initial intermediate in aqueous-phase Si–C bond breaking by HF2⁻ in the Si(NH2)3–CH2SiH3 cluster model of SiCN, 3 further explicit waters, etchant at 1 mol/L, associative path; at this point: adduct / ωB97M-V/SMD//B3LYP-D4 / Si–C(leaving group) Wiberg bond index: 0.74 / intrinsic atomic orbital partial charge on the central silicon atom: 1.71 e / net atomic charge of the leaving C from IAO population analysis: -1.11 e / Si-F Wiberg bond order (new bond): 0.47
bare Si(100), with buckled dimers (p(2×2)), SiH4 adsorbed, 1.18 nm² cell / transition-state theory on r2SCAN+rVV10 / activation energy of non-dissociative desorption at 250 °C (Arrhenius): 0.34 eV / log₁₀ of the Arrhenius prefactor for desorption of the intact molecule, in s⁻¹, at 250 °C: 14.8 / common logarithm of k_des in s⁻¹ for the molecularly adsorbed species leaving intact at 150 °C: 10.7 / common logarithm of k_des in s⁻¹ for the molecularly adsorbed species leaving intact at 250 °C: 11.5 / common logarithm of k_des in s⁻¹ for the molecularly adsorbed species leaving intact at 350 °C: 12.0 / common logarithm of k_des in s⁻¹ for the molecularly adsorbed species leaving intact at 450 °C: 12.4
non-crystalline In-Zn oxide of metal composition In:Zn = 5:1, Zn atom (bonded to 5 O; 2.87 Å from the defect) at an O vacancy holding one H (charge -1; as H on metal; the missing O was bonded to 3 In; nearest metals In at 1.9 Å, In at 2.0 Å, In at 2.4 Å, In at 2.7 Å and Zn at 4.0 Å) / r2SCAN meta-GGA (remark: not checked against measurements; a learned potential made the glass; the structure isn't a minimum in HSE06; it may ionize in a larger cell; metals trap two of the electrons, and in HSE06 such forms are almost never as stable as charge +1; without the cell's charged background, about 0.2 eV higher per unit of positive charge; with the core hole its sign may differ) / initial-state Zn 1s core-level binding energy shift relative to the Zn average in the defect-free film: -0.07 eV / initial-state Zn 1s core-level binding energy shift relative to the same atom in the defect-free structure: 0.04 eV
one Pd atom on free-standing monolayer 1T-TiS2 with two S vacancies, one in each face and as close as they can be / r2SCAN+rVV10 (remark: this method missed its lab check; includes a lasting relaxation of the sheet; the empty opening is metastable) / binding energy at the most stable site, relative to the free atom (positive = bound): 4.05 eV / energy at the penetration transition state, referenced to the free atom: -3.47 eV / formation energy at the most stable site, referenced to bulk Pd: 0.39 eV / transition-state energy for passing through the sheet, relative to bulk Pd: 0.97 eV / energy at the most stable site relative to an adatom on the pristine sheet: -0.36 eV / transition-state energy of through-layer migration, adatom on the pristine layer as reference: 0.22 eV
amorphous SiO2 with 4.1 OH/nm², methanesulfonic acid adsorbed, 1.45 nm² cell, gas at 10 Pa / transition-state theory on HSE06-D3(BJ)//r2SCAN+rVV10 (remark: not checked against measurements; one patch of a glass that a learned potential made; the slab has a lower form) / log10 θeq of the intact molecule at 250 °C, neglecting reactions: -1.9
gaseous RuCp(allyl)(CO), name: (allyl)(carbonyl)(cyclopentadienyl)ruthenium / ωB97M-V without VV10//ωB97X-D3(BJ) (remark: not checked against measurements) / average static electronic dipole polarizability: 19.8 Å³
aqueous cleavage of the Si-Ge bond of SiH-Ge at a corner of a ten-atom cage cut from silicon and capped with H, as on a (111) face, with Si elsewhere (a cluster model of SiGe) by OH⁻, 3 further explicit waters, etchant at 1 mol/L, direct path with no adduct / r2SCAN-D4/SMD//B3LYP-D4 (remark: this method missed its lab check; ωB97M-V's barriers for Ge and SiGe are far above those from measured etch rates) / Gibbs free energy of activation ΔG‡ at 25 °C for the greatest climb from the reactants or any previously reached minimum: 49.7 kJ/mol / log10 of the per-bond transition state theory rate in s⁻¹ at 25 °C in 1 M etchant: 4.1
NiAl (No. 221), free-standing 1.21 nm thick (110) film, 6 atomic layers, with 8.6 H atoms/nm² adsorbed in an ordered layer on the top face, 300 K, current along [001], by projection on atomic spheres / r2SCAN meta-GGA / ballistic conductance projected onto layer 6 from the top (Al + Ni), normalized to the total: 20.4 %
amorphous Al2O3 with 7.2 OH/nm², reaction [C6H5N]H* + AlMe3 → [C6H5N]AlMe2* + CH4 (AlMe3 = trimethylaluminium) at a full inhibitor layer of aniline (bound by aniline + OH* → C6H6N* + H2O; 4.5 per nm²), less one molecule per cell,, 1.11 nm² cell / HSE06-D3(BJ)//r2SCAN+rVV10 (remark: not checked against measurements; one patch of a glass that a learned potential made; the slab has a lower form) / saddle-point energy relative to the isolated reactants: 0.02 eV / Ea from the adsorbed state: 1.01 eV / ΔEr for forming the adsorbed products from the non-interacting reactants: -1.16 eV / reaction energy from the separated reactants to the separated products: -1.22 eV
Mo(PF2)(PF3)3(a) → Mo(PF2)(PF3)2(a) + PF3(a) on the molybdenum (110) surface / rev-vdW-DF2 (remark: this method puts whole depositions too far uphill) / ΔrE for separately adsorbed species: -0.24 eV
gaseous Ru(cyclo[C(C(CH3)2)CHCHC(CH3)CHCH])(chd), chd: 1,3-cyclohexadiene / ωB97X-D3(BJ) / molecular dipole moment: 1.87 D
near-interface O dangling bond back-bonded to three Hf for amorphous HfO2 on monolayer MoS2, 1.5 Å into the amorphous HfO2 from interface 2 / TASK (remark: one site in one model; the defect moves or rebonds away from this site; the same calculation in HSE06 missed its lab check) / trap level Et(+1/-1) measured from EV of the MoS2 monolayer: 0.24 eV